Within DFT-r2SCAN, tetragonal TaMoC (P4/nmm, no. 129) is found to have an interband imaginary permittivity ε″ at 0.5 eV of 39, an interband imaginary permittivity ε″ at 0.75 eV of 21, an interband imaginary permittivity ε″ at 1 eV of 25, an interband imaginary permittivity ε″ at 1.25 eV of 22, an interband imaginary permittivity ε″ at 1.5 eV of 22 and an interband imaginary permittivity ε″ at 2 eV of 25.

Within r2SCAN+rVV10, rhombohedral La₄P₃ (R3̄m, no. 166) is found to have an interband imaginary permittivity ε″ at 0.5 eV of 43, an interband imaginary permittivity ε″ at 0.75 eV of 23, an interband imaginary permittivity ε″ at 1 eV of 13, an interband imaginary permittivity ε″ at 1.25 eV of 9.6, an interband imaginary permittivity ε″ at 1.5 eV of 5.8 and an interband imaginary permittivity ε″ at 2 eV of 5.1.

Within DFT-r2SCAN, orthorhombic VNiPt₂ (Pmmn, no. 59) is found to have an interband imaginary permittivity ε″ at 0.5 eV of 52, an interband imaginary permittivity ε″ at 0.75 eV of 56, an interband imaginary permittivity ε″ at 1 eV of 52, an interband imaginary permittivity ε″ at 1.25 eV of 46, an interband imaginary permittivity ε″ at 1.5 eV of 54 and an interband imaginary permittivity ε″ at 2 eV of 55.

Within DFT-r2SCAN, PrCuGa3 (I4mm) is found to have an interband imaginary permittivity ε″ at 0.5 eV of 42, an interband imaginary permittivity ε″ at 0.75 eV of 45, an interband imaginary permittivity ε″ at 1 eV of 39, an interband imaginary permittivity ε″ at 1.25 eV of 39, an interband imaginary permittivity ε″ at 1.5 eV of 28 and an interband imaginary permittivity ε″ at 2 eV of 30.

Within DFT-r2SCAN, cubic Hf₆Zn₆O (Fd3̄m, no. 227) is found to have an interband imaginary permittivity ε″ at 3 eV of 12 and an interband imaginary permittivity ε″ at 5 eV of 7.3.

Within DFT-r2SCAN, MoGa3 (C2/m) is found to have an interband imaginary permittivity ε″ at 3 eV of 28 and an interband imaginary permittivity ε″ at 5 eV of 19.

ScZrCuZn (F-43m) was studied in DFT-r2SCAN, where its interband imaginary permittivity ε″ at 0.5 eV equals 58, its interband imaginary permittivity ε″ at 0.75 eV equals 46, its interband imaginary permittivity ε″ at 1 eV equals 26, its interband imaginary permittivity ε″ at 1.25 eV equals 20, its interband imaginary permittivity ε″ at 1.5 eV equals 18 and its interband imaginary permittivity ε″ at 2 eV equals 11.

Within DFT-r2SCAN, Sr2CuIn3 (Cm) is found to have an interband imaginary permittivity ε″ at 3 eV of 11 and an interband imaginary permittivity ε″ at 5 eV of 4.1.

orthorhombic La₂Ga₃Al₂ (Cmcm, no. 63) was studied in DFT-r2SCAN, where its interband imaginary permittivity ε″ at 3 eV equals 16 and its interband imaginary permittivity ε″ at 5 eV equals 7.1.

Within DFT-r2SCAN, L12 VPt₃ is found to have an interband imaginary permittivity ε″ at 3 eV of 22 and an interband imaginary permittivity ε″ at 5 eV of 6.6.

Within DFT-r2SCAN, tetragonal Pt₂ZnAl₂ (P4/mbm, no. 127) is found to have an interband imaginary permittivity ε″ at 3 eV of 11 and an interband imaginary permittivity ε″ at 5 eV of 5.8.

tetragonal BaCu₈Zn₄ (I4/mmm, no. 139) was studied in DFT-r2SCAN, where its interband imaginary permittivity ε″ at 0.5 eV equals 58, its interband imaginary permittivity ε″ at 0.75 eV equals 41, its interband imaginary permittivity ε″ at 1 eV equals 47, its interband imaginary permittivity ε″ at 1.25 eV equals 37, its interband imaginary permittivity ε″ at 1.5 eV equals 27 and its interband imaginary permittivity ε″ at 2 eV equals 12.